DFT results

* BaRhPO6 (P312, trigonal): GGA-PBEsol Voigt–Reuss–Hill shear modulus 46.63 GPa, E_VRH 123.7 GPa, elastic stiffness coefficient c11 236.2 GPa, elastic stiffness coefficient c12 121.3 GPa, elastic stiffness coefficient c13 63.09 GPa, elastic stiffness coefficient c33 152.2 GPa
* CaZn3Bi2N6 (P1, triclinic): GGA-PBEsol Voigt–Reuss–Hill shear modulus 42.64 GPa, E_VRH 113.9 GPa, Γ-point frequency of the computational cell's topmost phonon branch 628.3 cm-1, isotropic Poisson ratio (VRH) 0.336, longitudinal wave velocity of the polycrystalline aggregate 4.964 km/s, vt (polycrystal) 2.468 km/s
* IrRh (P-6m2, hexagonal): PET-OMAD-S (machine-learned potential) Voigt–Reuss–Hill shear modulus 158.7 GPa, E_VRH 410.6 GPa, elastic stiffness coefficient c11 596.0 GPa, elastic stiffness coefficient c12 188.2 GPa, elastic stiffness coefficient c13 220.5 GPa, elastic stiffness coefficient c33 535.8 GPa
* MgHg3S2SeTe (Cm, monoclinic): GGA-PBEsol Voigt–Reuss–Hill shear modulus 13.54 GPa, E_VRH 36.71 GPa, Γ-point frequency of the computational cell's topmost phonon branch 321.2 cm-1, enthalpy of mixing ΔH_mix from the Cm end members Hg4S2SeTe and Mg4S2SeTe 15.89 meV per atom, isotropic Poisson ratio (VRH) 0.356, longitudinal wave velocity of the polycrystalline aggregate 2.995 km/s
* HfAu4Ag (C2/m): SevenNet-0 (machine-learned potential) Voigt–Reuss–Hill shear modulus 13.16 GPa, E_VRH 38.08 GPa, isotropic Poisson ratio (VRH) 0.447, longitudinal wave velocity of the polycrystalline aggregate 2.931 km/s, vt (polycrystal) 0.904 km/s, Debye characteristic temperature from elastic data 116.0 K
* HfIn5Pt4 (C2/m): MACE-MPA-0 (machine-learned potential) Voigt–Reuss–Hill shear modulus 35.97 GPa, E_VRH 96.79 GPa, Γ-point frequency of the computational cell's topmost phonon branch 169.1 cm-1, enthalpy of mixing ΔH_mix from the P-3m1 end members Hf3Pt2 and In3Pt2 -43.79 meV per atom, isotropic Poisson ratio (VRH) 0.345, longitudinal wave velocity of the polycrystalline aggregate 3.519 km/s
* VNi2Si2 (P4/mbm): PET-OMat-S (machine-learned potential) Voigt–Reuss–Hill shear modulus 92.31 GPa, E_VRH 239.2 GPa, elastic stiffness coefficient c11 349.6 GPa, elastic stiffness coefficient c12 119.7 GPa, elastic stiffness coefficient c13 118.0 GPa, elastic stiffness coefficient c33 347.2 GPa
* WNi3 (Pm-3n, cubic): PET-OMat-S (machine-learned potential) Voigt–Reuss–Hill shear modulus 39.47 GPa, E_VRH 112.3 GPa, elastic stiffness coefficient c11 459.9 GPa, elastic stiffness coefficient c12 133.0 GPa, elastic stiffness coefficient c44 6.10 GPa, isotropic Poisson ratio (VRH) 0.423